{"compound": "Ti₆TeSe₃", "space_group": "Amm2, No. 38", "method": "rVV10", "energy of formation [eV/atom]": -0.8}
{"compound": "BaPdSnSi2", "space_group": "I4mm", "system": "+1.5% shear strain between [001] and [110]", "method": "DFT-PBEsol", "remark": "without LO-TO splitting", "top optical phonon [cm-1]": 279}
{"compound": "Al2O3", "space_group": "C2/m", "system": "on the lattice of Ga2O3", "experiment": "unstrained Al2O3 (hR10, R-3c): band gap 8.7 eV (ceramic, >99% purity)", "method": "DFT-PBEsol", "calculated smallest direct gap [eV]": 3.785}
{"compound": "SnTi₆Te₂", "space_group": "P6̄2m, No. 189", "method": "DFT-PBEsol", "calculated band gap [eV]": 0.0}
{"compound": "HgHfSe₂", "space_group": "P3m1, No. 156", "method": "DFT-PBEsol", "elastic constant C11 [GPa]": 79.94, "elastic constant C12 [GPa]": 15.86, "elastic constant C13 [GPa]": 2.52, "elastic constant C33 [GPa]": 26.43, "elastic constant C44 [GPa]": -2.12}
{"compound": "Co₄LuYb", "space_group": "I4̄m2, No. 119", "method": "PBEsol+SOC", "remark": "4f moments left out", "density of states within about 0.4 eV of the Fermi level [states/eV per atom]": 1.214, "largest spin moment on one atom [μB]": 1.215, "largest orbital moment on one atom, in size [μB]": 0.098, "energy of mixing from YbCo2 and LuCo2 in the Fd-3m structure [meV/atom]": -20.75}
{"compound": "ZnMg₄S₅", "space_group": "R3m, No. 160", "method": "AM05", "volume [Å³/atom]": 22}
{"compound": "Sr₃NF₃", "space_group": "P2₁/m, No. 11", "system": "at the lattice parameters of Ba₃NF₃", "method": "DFT (r2SCAN)", "remark": "without LO-TO splitting", "top optical phonon [cm-1]": 394}